indium(III) antimonide-IV (space group Cmcm) was studied in HSE06, where its electronic DOS in a window of about ±0.4 eV centered on the Fermi energy equals 0.301 states/eV per atom. Within PBEsol, Sn$_{3}$As$_{2}$Se$_{6}$ (space group P-3) (remark: doubtful) is found to have an electronic DOS in a window of about ±0.4 eV centered on the Fermi energy of 0.178 states/eV per atom. the V-Pd compound V$_{3}$Pd$_{2}$ (space group I4/mmm) was studied in HSE06, where its electronic DOS in a window of about ±0.4 eV centered on the Fermi energy equals 0.591 states/eV per atom and its max. Γ phonon freq. (computed cell) equals 345.0 cm^-1. Within vdW-DF3-opt1, RhSi2 (space group I4/mcm) is found to have an electronic DOS in a window of about ±0.4 eV centered on the Fermi energy of 0.322 states/eV per atom. Within PBEsol, Pt4AgTiCu4 (space group Pmmm) is found to have an electronic DOS in a window of about ±0.4 eV centered on the Fermi energy of 0.524 states/eV per atom, a shear modulus (VRH average) of 70.49 GPa, an E$_{VRH}$ of 189.4 GPa, a max. Γ phonon freq. (computed cell) of 267.7 cm^-1, an energy relative to the composition-weighted average of Pt$_{4}$AgCu$_{5}$ and Pt$_{4}$AgTi$_{5}$ in their Pmmm forms of -112.9 meV per atom and a Poisson's ratio (Voigt–Reuss–Hill average) of 0.344. the tin mercury lead sulfide Sn$_{3}$Hg$_{2}$PbS$_{6}$ (space group P-31m) was studied in PBEsol, where its electronic DOS in a window of about ±0.4 eV centered on the Fermi energy equals 0.263 states/eV per atom, its shear modulus (VRH average) equals 17.31 GPa, its E$_{VRH}$ equals 46.06 GPa, its max. Γ phonon freq. (computed cell) equals 282.1 cm^-1, its Poisson's ratio (Voigt–Reuss–Hill average) equals 0.330 and its longitudinal sound speed in the polycrystalline material equals 3.148 km s⁻¹. Within r2SCAN, the hafnium zirconium molybdenum nitride HfZr$_{4}$MoN$_{6}$ (space group P3m1) is found to have an electronic DOS in a window of about ±0.4 eV centered on the Fermi energy of 0.395 states/eV per atom. Within r2SCAN, the Zr-Rh-Cu compound Zr$_{3}$Rh$_{2}$Cu (space group P4/mmm) is found to have an electronic DOS in a window of about ±0.4 eV centered on the Fermi energy of 0.803 states/eV per atom and a max. Γ phonon freq. (computed cell) of 213.1 cm^-1. Within PBEsol, the Fe-Sn-Pb compound Fe$_{3}$Sn$_{2}$Pb (space group Amm2) is found to have an electronic DOS in a window of about ±0.4 eV centered on the Fermi energy of 0.872 states/eV per atom, a near-E$_{F}$ spin polarization of -27.81 %, a max. Γ phonon freq. (computed cell) of 252.9 cm^-1, a maximum local spin moment of 2.038 μB and an energy relative to the composition-weighted average of FeSn and FePb in their P6/mmm forms of 20.18 meV per atom. Within r2SCAN, Ti4As4TeSe3 (space group C2) is found to have an electronic DOS in a window of about ±0.4 eV centered on the Fermi energy of 0.219 states/eV per atom, a max. Γ phonon freq. (computed cell) of 307.3 cm^-1 and an energy relative to the composition-weighted average of TiAsTe and TiAsSe in their Immm forms of 14.35 meV per atom. the Mn-Mo-Co compound MnMo$_{3}$Co$_{4}$ (space group I4/mmm) was studied in r2SCAN, where its electronic DOS in a window of about ±0.4 eV centered on the Fermi energy equals 0.836 states/eV per atom, its near-E$_{F}$ spin polarization equals 10.23 % and its maximum local spin moment equals 2.855 μB. the platinum silicide PtSi$_{2}$ (space group Pnnm) was studied in r2SCAN, where its electronic DOS in a window of about ±0.4 eV centered on the Fermi energy equals 0.309 states/eV per atom and its max. Γ phonon freq. (computed cell) equals 450.9 cm^-1. Within TM, the zirconium antimonide Zr$_{2}$Sb (space group P4/nmm) is found to have an electronic DOS in a window of about ±0.4 eV centered on the Fermi energy of 0.681 states/eV per atom. Within PBEsol+SOC, the Hf-Mn-Cu-Zn compound HfMn$_{2}$Cu$_{2}$Zn (space group Imm2) is found to have an electronic DOS in a window of about ±0.4 eV centered on the Fermi energy of 0.848 states/eV per atom. Within PBEsol, the Re-Os compound ReOs$_{7}$ (space group P-6m2) is found to have an electronic DOS in a window of about ±0.4 eV centered on the Fermi energy of 0.565 states/eV per atom, a shear modulus (VRH average) of 281.1 GPa, an E$_{VRH}$ of 695.3 GPa, a max. Γ phonon freq. (computed cell) of 218.9 cm^-1, an alloy formation energy referenced to the P63/mmc phases of rhenium and osmium of -43.03 meV per atom and a Poisson's ratio (Voigt–Reuss–Hill average) of 0.237. Within PBEsol, Pt3Au6ZnHg2 (space group Cmm2) (-1% biaxial strain in the (100) plane) is found to have an electronic DOS in a window of about ±0.4 eV centered on the Fermi energy of 0.314 states/eV per atom and a mean in-plane stress σ$_{∥}$ (positive = tensile) of -1.156 GPa. the palladium indium fluoride Pd$_{2}$InF$_{8}$ (space group C2/m) was studied in HSE06, where its electronic DOS in a window of about ±0.4 eV centered on the Fermi energy equals 0.111 states/eV per atom, its shear modulus (VRH average) equals 20.49 GPa, its E$_{VRH}$ equals 52.59 GPa, its Poisson's ratio (Voigt–Reuss–Hill average) equals 0.283, its longitudinal sound speed in the polycrystalline material equals 3.655 km s⁻¹ and its transverse wave speed c$_{T}$ in a polycrystalline solid equals 2.010 km s⁻¹. Within PBEsol, Ti$_{6}$In$_{2}$ON (space group Fm-3m) is found to have an electronic DOS in a window of about ±0.4 eV centered on the Fermi energy of 1.198 states/eV per atom, a near-E$_{F}$ spin polarization of 3.61 %, a maximum local spin moment of 0.128 μB and an energy relative to the composition-weighted average of Ti$_{3}$InN and Ti$_{3}$InO in their Pm-3m forms of 3.234 meV per atom. ordered IrSn$_{0.5}$Ge$_{0.5}$Se$_{4}$ (space group P-1) was studied in rVV10, where its electronic DOS in a window of about ±0.4 eV centered on the Fermi energy equals 0.646 states/eV per atom, its shear modulus (VRH average) equals 15.20 GPa, its E$_{VRH}$ equals 41.10 GPa, its max. Γ phonon freq. (computed cell) equals 202.3 cm^-1 and its Poisson's ratio (Voigt–Reuss–Hill average) equals 0.352. YRh2Ga2 (space group Fmmm) was studied in r2SCAN, where its electronic DOS in a window of about ±0.4 eV centered on the Fermi energy equals 0.448 states/eV per atom. the Ti-Nb-V-Zn compound Ti$_{6}$NbV$_{2}$Zn$_{3}$ (space group Cmmm) was studied in SG4, where its electronic DOS in a window of about ±0.4 eV centered on the Fermi energy equals 1.344 states/eV per atom and its energy relative to the composition-weighted average of Ti$_{2}$VZn and Ti$_{2}$NbZn in their P4/mmm forms equals 8.779 meV per atom. Sr2MgIn3 (space group Cm) was studied in BEEF-vdW, where its electronic DOS in a window of about ±0.4 eV centered on the Fermi energy equals 0.454 states/eV per atom. the Sc-Ru-Pt compound Sc$_{3}$RuPt$_{2}$ (space group C2/m) was studied in HISS (remark: doubtful: the cells may differ in a second way, such as a distortion that only some of them made, so their differences needn't come from the stated change), where its electronic DOS in a window of about ±0.4 eV centered on the Fermi energy equals 0.260 states/eV per atom. Within HSE03, As$_{4}$Se$_{3}$O$_{4}$ (space group Amm2) is found to have an electronic DOS in a window of about ±0.4 eV centered on the Fermi energy of 0.056 states/eV per atom. Within r2SCAN, the W-Ru-Ga compound WRu$_{3}$Ga$_{2}$ (space group P4/mmm) is found to have an electronic DOS in a window of about ±0.4 eV centered on the Fermi energy of 0.528 states/eV per atom and a max. Γ phonon freq. (computed cell) of 254.5 cm^-1. the Al-Cu compound AlCu (space group Cmmm) was studied in HSE06, where its electronic DOS in a window of about ±0.4 eV centered on the Fermi energy equals 0.249 states/eV per atom. ordered Ba$_{3}$In$_{0.5}$Ga$_{0.5}$O$_{5}$ (space group I-42m) (+1.5% (001) biaxial strain) was studied in r2SCAN, where its electronic DOS in a window of about ±0.4 eV centered on the Fermi energy equals 1.107 states/eV per atom, its E$_{strained}$ − E$_{unstrained}$ equals 2.651 meV per atom and its mean in-plane stress σ$_{∥}$ (positive = tensile) equals 1.458 GPa. AlB2-type BaGa2 (space group P6/mmm) was studied in PBEsol, where its electronic DOS in a window of about ±0.4 eV centered on the Fermi energy equals 0.641 states/eV per atom and its max. Γ phonon freq. (computed cell) equals 208.3 cm^-1. Within BEEF-vdW, the zirconium titanium telluride Zr$_{2}$TiTe$_{2}$ (space group Cmcm) is found to have an electronic DOS in a window of about ±0.4 eV centered on the Fermi energy of 0.797 states/eV per atom and an energy relative to the composition-weighted average of Zr$_{3}$Te$_{2}$ and Ti$_{3}$Te$_{2}$ in their I4/mmm forms of 32.66 meV per atom. Ta2Nb3VC6 (space group P3m1) was studied in PBEsol, where its electronic DOS in a window of about ±0.4 eV centered on the Fermi energy equals 0.381 states/eV per atom, its shear modulus (VRH average) equals 217.2 GPa, its E$_{VRH}$ equals 533.1 GPa, its c$_{11}$ equals 602.7 GPa, its c$_{12}$ equals 166.9 GPa and its c$_{13}$ equals 209.3 GPa. Within LAK, ordered CdSn$_{0.5}$Ge$_{0.5}$As$_{2}$ (space group I-42m) is found to have an electronic DOS in a window of about ±0.4 eV centered on the Fermi energy of 0.084 states/eV per atom. Cu3AsSe2S2 (space group Cmm2) was studied in AM05, where its electronic DOS in a window of about ±0.4 eV centered on the Fermi energy equals 0.441 states/eV per atom.